Calculated properties

Task: estimate the MACE-MPA-0 (machine-learned potential) result for spinel zinc chromite (+2.4% biaxial strain in (001), no Poisson relaxation) (remark: not the ground state).
Answer: energy relative to the unstrained cell 13.21 meV/atom and mean in-plane stress, positive in tension 7.759 GPa

Task: estimate the GGA-PBEsol result for ordered Sn0.25Ge0.75Te in R-3m (under biaxial strain of +0.8% in the (10-10) plane).
Answer: energy relative to the unstrained cell 1.041 meV/atom and mean in-plane stress, positive in tension 0.828 GPa

Q: What does PET-OMAD-S (machine-learned potential) give for ordered HfW0.5Mo1.5N3 in P3m1 (under biaxial strain of -0.75% in the (0001) plane)?
A: The energy relative to the unstrained cell is 1.770 meV/atom and the mean in-plane stress, positive in tension is -3.821 GPa.

Q: What does GGA-PBE give for an isolated sheet of Al2NCl (isotropic in-plane strain of +3%)?
A: The energy relative to the unstrained cell is 11.04 meV/atom and the mean in-plane stress, positive in tension is 1.590 N/m.

Task: estimate the EAM (force field) result for Al3Cu2 in Immm (uniaxial [100] strain of +0.8%).
Answer: energy relative to the unstrained cell 0.558 meV/atom and uniaxial stress, positive in tension 1.701 GPa

Task: estimate the WC result for silver carbonate (Ag2CO3) in P2_1/m (uniaxial [010] strain of -1.6%).
Answer: energy relative to the unstrained cell 0.963 meV/atom and uniaxial stress, positive in tension -1.570 GPa

Task: estimate the CHGNet 0.3.0 (machine-learned potential) result for Ti2SnZrPb2Sr2O12 in I4mm (under biaxial strain of -2% in the (110) plane).
Answer: energy relative to the unstrained cell 7.671 meV/atom and mean in-plane stress, positive in tension -4.831 GPa

Q: What does GGA-PBEsol give for ordered InP0.25As0.5Sb0.25 in Amm2 ([001], [100] shear strain component = +2.25%)?
A: The energy relative to the unstrained cell is 1.474 meV/atom and the shear stress is 0.727 GPa.

Q: What does CHGNet 0.3.0 (machine-learned potential) give for rock salt lead telluride (uniaxially strained by +2.4% along [001], zero transverse strain)?
A: The energy relative to the unstrained cell is 2.618 meV/atom and the uniaxial stress, positive in tension is 0.906 GPa.

Q: What does MACE-MPA-0 (machine-learned potential) give for CdZnTi2O6 in R3 (+1% biaxial strain in the (0001) plane)?
A: The energy relative to the unstrained cell is 2.491 meV/atom and the mean in-plane stress, positive in tension is 3.456 GPa.

Task: estimate the r2SCAN+D3(BJ)-ATM+SOC result for ZrTaNbVC4 in R3m (+3% biaxial strain in the (0001) plane, other dimensions held) (remark: doubtful: it includes the strain energy of another functional's geometry).
Answer: energy relative to the unstrained cell 24.89 meV/atom

Q: What does GGA-PBE give for chalcopyrite copper indium sulfide (under biaxial strain of -1% in the (100) plane)?
A: The energy relative to the unstrained cell is 1.042 meV/atom and the mean in-plane stress, positive in tension is -0.717 GPa.

Q: What does GGA-PBEsol give for ordered LiTa0.5Nb0.5O3 in C2 (uniaxial [001] strain of -1%)?
A: The energy relative to the unstrained cell is 0.598 meV/atom and the uniaxial stress, positive in tension is -1.066 GPa.

Q: What does GGA-PBE give for InCu2ScO4 in P-3m1 (uniaxial [1-100] strain of +1%)?
A: The energy relative to the unstrained cell is 0.605 meV/atom and the uniaxial stress, positive in tension is 1.436 GPa.

Task: estimate the GFN1-xTB (tight binding) result for SnGeSi in P3m1 (uniaxially strained by -3% along [11-20], zero transverse strain).
Answer: energy relative to the unstrained cell 7.407 meV/atom and uniaxial stress, positive in tension -3.010 GPa

Task: estimate the Stillinger-Weber (force field) result for ordered Cd0.25Zn0.75S0.5Se0.5 in P3m1 (uniaxially strained by +2.4% along [1-100], zero transverse strain).
Answer: energy relative to the unstrained cell 4.702 meV/atom and uniaxial stress, positive in tension 2.819 GPa

Task: estimate the r2SCAN+D3(BJ) result for trigonal tellurium (under biaxial strain of +1.5% in the (11-20) plane).
Answer: energy relative to the unstrained cell 2.639 meV/atom and mean in-plane stress, positive in tension 0.839 GPa

Q: What does GGA-PBE give for ordered Sr0.5Ca0.5F2 in R-3m (under biaxial strain of -1.5% in the (0001) plane)?
A: The energy relative to the unstrained cell is 3.005 meV/atom and the mean in-plane stress, positive in tension is -1.714 GPa.

Task: estimate the PET-OMat-S (machine-learned potential) result for Ga2Fe6C in P4/mmm (under biaxial strain of -2.4% in the (100) plane).
Answer: energy relative to the unstrained cell 13.10 meV/atom and mean in-plane stress, positive in tension -8.108 GPa

Q: What does GGA-PBEsol give for Ba2ZrSnO6 in P4/mmm (-1.5% biaxial strain in the (100) plane)?
A: The energy relative to the unstrained cell is 7.597 meV/atom and the mean in-plane stress, positive in tension is -5.545 GPa.

Task: estimate the SCAN result for perovskite lanthanum lutetium oxide (uniaxially strained by +3% along [001], zero transverse strain).
Answer: energy relative to the unstrained cell 10.68 meV/atom and uniaxial stress, positive in tension 7.302 GPa

Q: What does GGA-PBE give for ordered Ba0.5Ca0.5F2 in P4/mmm (under biaxial strain of +1% in the (001) plane)?
A: The energy relative to the unstrained cell is 0.944 meV/atom and the mean in-plane stress, positive in tension is 1.115 GPa.

Q: What does PET-OMat-S (machine-learned potential) give for W3Ge2Si4 in Cm (under biaxial strain of +0.75% in the (001) plane)?
A: The energy relative to the unstrained cell is 1.995 meV/atom and the mean in-plane stress, positive in tension is 2.943 GPa.

Task: estimate the PET-OMAD-S (machine-learned potential) result for cubic STO in Pm-3m (uniaxially strained by -3% along [001], zero transverse strain).
Answer: energy relative to the unstrained cell 12.19 meV/atom and uniaxial stress, positive in tension -11.66 GPa

Q: What does PET-MAD-S 1.6 (machine-learned potential) give for Nb3Mo5N8 in Cm (-0.8% uniaxial strain along [100])?
A: The energy relative to the unstrained cell is 0.708 meV/atom and the uniaxial stress, positive in tension is -2.757 GPa.

Task: estimate the GFN1-xTB (tight binding) result for ordered Sn0.2Si0.3Ge0.5 in C2 (uniaxial [100] strain of -3%).
Answer: energy relative to the unstrained cell 5.606 meV/atom and uniaxial stress, positive in tension -2.346 GPa

Task: estimate the Stillinger-Weber (force field) result for Cd5ZnS3Se3 in P3m1 (+0.5% biaxial strain in the (0001) plane).
Answer: energy relative to the unstrained cell 0.507 meV/atom and mean in-plane stress, positive in tension 0.639 GPa

Task: estimate the GGA-PBEsol result for ZrHfSiO6 in P2 (+3% uniaxial strain along [010]).
Answer: energy relative to the unstrained cell 2.609 meV/atom and uniaxial stress, positive in tension 1.423 GPa

Q: What does MACE-MPA-0 (machine-learned potential) give for MnCr3Si4 in R3 (under biaxial strain of +0.8% in the (0001) plane)?
A: The energy relative to the unstrained cell is 1.834 meV/atom and the mean in-plane stress, positive in tension is 2.922 GPa.

Q: What does PW91 give for wurtzite cadmium selenide (+1.6% biaxial strain in (0001), no Poisson relaxation)?
A: The energy relative to the unstrained cell is 5.064 meV/atom and the mean in-plane stress, positive in tension is 1.678 GPa.

Q: What does PBE+D3(BJ) give for ordered Sn0.75Si0.25O2 in Cmmm (under biaxial strain of +3% in the (100) plane)?
A: The energy relative to the unstrained cell is 28.23 meV/atom and the mean in-plane stress, positive in tension is 12.34 GPa.

Q: What does GGA-PBEsol give for InGa2Al3As6 in Cm (-1.5% biaxial strain in the (001) plane)?
A: The energy relative to the unstrained cell is 5.250 meV/atom and the mean in-plane stress, positive in tension is -2.361 GPa.